[DFT-r2SCAN] CoCuSn2 (space group P-3m1): formation energy = 0.06 eV/atom
[DFT-PBE] HfZrSe4 (space group #119), (100)-oriented surface, film thickness 10.5 Å: ionization energy = 5.73 eV
[DFT-PBEsol] HfSiC2 (space group #156), La dopant on a Hf site (LaHf) (site 3 of 3), 1 out of 12: substitution energy = 2.82 eV
[WC] ferroelectric orthorhombic hafnium oxide, (010)-oriented surface, film thickness 15.0 Å: calculated smallest direct gap = 3.731 eV; vs observed: bulk HfO2 (phase not stated): smallest direct gap 5.9 eV